First-principles data

r2SCAN run on HfNiP2 (space group P4/nmm) finished: absolute value of the nuclear quadrupole coupling constant of nickel = 12.1 MHz, highest ν_NQR(Ni) = 6.04 MHz
r2SCAN run on BaSbF7 (space group P21/c) finished: absolute value of the nuclear quadrupole coupling constant of antimony = 45.1 MHz, highest ν_NQR(Sb) = 12.3 MHz
r2SCAN run on La4CoGa (space group C2/c) finished: absolute value of the nuclear quadrupole coupling constant of gallium = 20.9 MHz, highest ν_NQR(Ga) = 10.7 MHz
r2SCAN run on SrCo2Al9 (space group I41/amd) finished: absolute value of the nuclear quadrupole coupling constant of cobalt = 12.0 MHz, highest ν_NQR(Co) = 2.57 MHz
r2SCAN+rVV10 run on C17H16BrNO (space group P21) finished: absolute value of the nuclear quadrupole coupling constant of nitrogen = 5.37 MHz, highest ν_NQR(N) = 4.19 MHz, Br-site Vzz = 71.6 ×10²¹ V/m², bromine electric field gradient (EFG) asymmetry parameter = 0.07, absolute value of the nuclear quadrupole coupling constant of bromine = 534 MHz, highest ν_NQR(Br) = 267 MHz
r2SCAN run on Mg2Ag3Ga (space group Cmmm) finished: absolute value of the nuclear quadrupole coupling constant of gallium = 16.6 MHz, highest ν_NQR(Ga) = 8.34 MHz
r2SCAN run on ordered Zr0.5Ti0.5Pd3 (space group P4/mmm) finished: absolute value of the nuclear quadrupole coupling constant of titanium = 5.55 MHz, highest ν_NQR(Ti) = 1.19 MHz
r2SCAN+rVV10 run on brucite Mg(OH)2 finished: absolute value of the nuclear quadrupole coupling constant of oxygen = 7.94 MHz, highest ν_NQR(O) = 2.38 MHz, H-site Vzz = 4.42 ×10²¹ V/m², hydrogen electric field gradient (EFG) asymmetry parameter = 0.00, absolute value of the nuclear quadrupole coupling constant of hydrogen = 0.305 MHz, highest ν_NQR(H) = 0.229 MHz
r2SCAN+U+rVV10 run on Cs4MnAs2Cl12 (space group R-3m) finished: absolute value of the nuclear quadrupole coupling constant of arsenic = 43.6 MHz, highest ν_NQR(As) = 21.8 MHz
r2SCAN run on CaSbO2Cl (space group Cmcm) finished: absolute value of the nuclear quadrupole coupling constant of antimony = 396 MHz, highest ν_NQR(Sb) = 118 MHz, O-site Vzz = 5.84 ×10²¹ V/m², oxygen electric field gradient (EFG) asymmetry parameter = 0.81, absolute value of the nuclear quadrupole coupling constant of oxygen = 3.62 MHz, highest ν_NQR(O) = 0.987 MHz
r2SCAN run on KLiZnH4 (space group P63) finished: absolute value of the nuclear quadrupole coupling constant of lithium = 0.063 MHz, highest ν_NQR(Li) = 0.032 MHz, Zn-site Vzz = 1.30 ×10²¹ V/m², zinc electric field gradient (EFG) asymmetry parameter = 0.00, absolute value of the nuclear quadrupole coupling constant of zinc = 3.85 MHz, highest ν_NQR(Zn) = 1.15 MHz
r2SCAN+rVV10 run on NaGaSeS (space group I212121) finished: absolute value of the nuclear quadrupole coupling constant of sulfur = 17.3 MHz, highest ν_NQR(S) = 9.85 MHz
r2SCAN+U run on Na2Mn2PdO6 (space group C2/m) finished: absolute value of the nuclear quadrupole coupling constant of manganese = 17.2 MHz, highest ν_NQR(Mn) = 5.10 MHz
r2SCAN run on CaScGa2 (space group P4/mmm) finished: absolute value of the nuclear quadrupole coupling constant of scandium = 12.8 MHz, highest ν_NQR(Sc) = 2.75 MHz, Ga-site Vzz = 0.64 ×10²¹ V/m², gallium electric field gradient (EFG) asymmetry parameter = 0.00, absolute value of the nuclear quadrupole coupling constant of gallium = 2.65 MHz, highest ν_NQR(Ga) = 1.33 MHz
r2SCAN run on Mg3AsN (space group R-3c) finished: absolute value of the nuclear quadrupole coupling constant of arsenic = 2.76 MHz, highest ν_NQR(As) = 1.38 MHz, N-site Vzz = -0.10 ×10²¹ V/m², nitrogen electric field gradient (EFG) asymmetry parameter = 0.00, absolute value of the nuclear quadrupole coupling constant of nitrogen = 0.049 MHz, highest ν_NQR(N) = 0.037 MHz
r2SCAN run on Mg2Ni3Ir (space group R-3m) finished: absolute value of the nuclear quadrupole coupling constant of nickel = 5.95 MHz, highest ν_NQR(Ni) = 3.31 MHz
r2SCAN run on BaBi2O6 (space group Fddd) finished: absolute value of the nuclear quadrupole coupling constant of bismuth = 144 MHz, highest ν_NQR(Bi) = 22.9 MHz
r2SCAN+rVV10 run on K2Mg2SeS2 (space group C2/m) finished: absolute value of the nuclear quadrupole coupling constant of sulfur = 2.77 MHz, highest ν_NQR(S) = 1.53 MHz
r2SCAN run on LaCrAsO (space group P4/nmm) finished: absolute value of the nuclear quadrupole coupling constant of chromium = 5.60 MHz, highest ν_NQR(Cr) = 2.80 MHz, As-site Vzz = -0.51 ×10²¹ V/m², arsenic electric field gradient (EFG) asymmetry parameter = 0.00, absolute value of the nuclear quadrupole coupling constant of arsenic = 3.83 MHz, highest ν_NQR(As) = 1.91 MHz
r2SCAN run on CaTi2Rh2 (space group I4/mmm) finished: absolute value of the nuclear quadrupole coupling constant of titanium = 20.4 MHz, highest ν_NQR(Ti) = 4.36 MHz, Rh-site Vzz = -12.3 ×10²¹ V/m², rhodium electric field gradient (EFG) asymmetry parameter = 0.00
r2SCAN run on SrLaPt2P2 (space group P63/mmc) finished: absolute value of the nuclear quadrupole coupling constant of lanthanum = 15.7 MHz, highest ν_NQR(La) = 3.37 MHz, P-site Vzz = -5.21 ×10²¹ V/m², phosphorus electric field gradient (EFG) asymmetry parameter = 0.00
r2SCAN run on CaBiRuO6 (space group P-31c) finished: absolute value of the nuclear quadrupole coupling constant of bismuth = 174 MHz, highest ν_NQR(Bi) = 28.9 MHz, Ru-site Vzz = 1.03 ×10²¹ V/m², ruthenium electric field gradient (EFG) asymmetry parameter = 0.27, absolute value of the nuclear quadrupole coupling constant of ruthenium = 11.4 MHz, highest ν_NQR(Ru) = 3.39 MHz
r2SCAN run on SrMg4Sn2 (space group P42/mnm) finished: absolute value of the nuclear quadrupole coupling constant of magnesium = 3.37 MHz, highest ν_NQR(Mg) = 0.973 MHz, Sn-site Vzz = 9.17 ×10²¹ V/m², tin electric field gradient (EFG) asymmetry parameter = 0.05
r2SCAN run on Co3GeSi2 (space group P6/mmm) finished: absolute value of the nuclear quadrupole coupling constant of germanium = 147 MHz, highest ν_NQR(Ge) = 24.5 MHz, Si-site Vzz = -6.38 ×10²¹ V/m², silicon electric field gradient (EFG) asymmetry parameter = 0.00